{"compound": "K3CdZn2F9", "space_group": "P-3m1", "method": "r²SCAN", "K 3p electron count per atom (filled states)": 6.0, "K 3p-band center vs. VBM (occupied states) [eV]": -11.08, "Cd 4d electron count per atom (filled states)": 9.9, "Cd 4d-band center vs. VBM (occupied states) [eV]": -5.63, "Zn 3d electron count per atom (filled states)": 10, "Zn 3d-band center vs. VBM (occupied states) [eV]": -3.17}
{"compound": "Ba3Sr3Bi2N2", "space_group": "P63/mmc", "method": "r2SCAN+rVV10", "Ba 5p electron count per atom (filled states)": 5.9, "Ba 5p-band center vs. VBM (occupied states) [eV]": -13.26, "Bi 6s electron count per atom (filled states)": 1.8, "Bi 6s-band center vs. VBM (occupied states) [eV]": -9.85, "Bi 6p electron count per atom (filled states)": 4.8, "Bi 6p-band center vs. VBM (occupied states) [eV]": -1.40}
{"compound": "LuPdCuCd", "space_group": "F-43m", "method": "r²SCAN", "Lu 5d electron count per atom (filled states)": 2.4, "EF-referenced center of mass of the occupied Lu 5d partial DOS [eV]": -2.61, "Lu 4f electron count per atom (filled states)": 14, "EF-referenced center of mass of the occupied Lu 4f partial DOS [eV]": -4.96, "Pd 4d electron count per atom (filled states)": 9.4, "EF-referenced center of mass of the occupied Pd 4d partial DOS [eV]": -3.21}
{"compound": "Mg3Rh2Au", "space_group": "P4/mmm", "method": "r²SCAN", "Rh 4d electron count per atom (filled states)": 8.9, "EF-referenced center of mass of the occupied Rh 4d partial DOS [eV]": -1.86, "Au 5d electron count per atom (filled states)": 9.8, "EF-referenced center of mass of the occupied Au 5d partial DOS [eV]": -5.09}
{"compound": "Na3Sc3UTe8", "space_group": "R-3m", "method": "r2SCAN+rVV10", "Te 5p electron count per atom (filled states)": 4.7, "Te 5p-band center vs. VBM (occupied states) [eV]": -2.34}
{"compound": "LaPtAgAl5", "space_group": "Imm2", "method": "r²SCAN", "La 5d electron count per atom (filled states)": 2.2, "EF-referenced center of mass of the occupied La 5d partial DOS [eV]": -2.54, "La 4f electron count per atom (filled states)": 0.2, "EF-referenced center of mass of the occupied La 4f partial DOS [eV]": -1.60, "Pt 5d electron count per atom (filled states)": 9.0, "EF-referenced center of mass of the occupied Pt 5d partial DOS [eV]": -4.57}
{"compound": "SrCaSn2O6", "space_group": "Pmn21", "method": "r²SCAN", "Sn 5s electron count per atom (filled states)": 0.6, "Sn 5s-band center vs. VBM (occupied states) [eV]": -6.31, "Sn 5p electron count per atom (filled states)": 0.9, "Sn 5p-band center vs. VBM (occupied states) [eV]": -3.47, "O 2p electron count per atom (filled states)": 5.2, "O 2p-band center vs. VBM (occupied states) [eV]": -1.57}
{"compound": "Mg2Ag7", "space_group": "Cmcm", "method": "r²SCAN", "Ag 4d electron count per atom (filled states)": 9.9, "EF-referenced center of mass of the occupied Ag 4d partial DOS [eV]": -5.00}